Calculated properties

With DFT-r2SCAN, we obtain for BeCo2O4 [P-3m1, no. 164] a shear modulus of 141 GPa and a Young's modulus of 353 GPa.
Calculations on Ni2Ga3 [P-3m1, no. 164] with DFT-r2SCAN yield a shear modulus of 77 GPa and a Young's modulus of 196 GPa.
Calculations on Nb3Ru2CuSn3 [Imm2, no. 44] with DFT-r2SCAN yield a shear modulus of 66 GPa and a Young's modulus of 173 GPa.
Calculations on Ag11As [C2/m, no. 12] with DFT-PBEsol yield a shear modulus of 28 GPa and a Young's modulus of 77 GPa.
With DFT-r2SCAN, we obtain for thorium nitride fluoride [Pnma, no. 62] a shear modulus of 43 GPa and a Young's modulus of 115 GPa.
With DFT-r2SCAN, we obtain for NaCl-type strontium selenide a shear modulus of 30 GPa and a Young's modulus of 73 GPa.
With DFT-r2SCAN, we obtain for Ac2IF5 [P-3m1] a shear modulus of 16 GPa and a Young's modulus of 41 GPa.
With DFT-r2SCAN, we obtain for ScInS3 [I4_1/amd, no. 141] a shear modulus of 24 GPa and a Young's modulus of 64 GPa.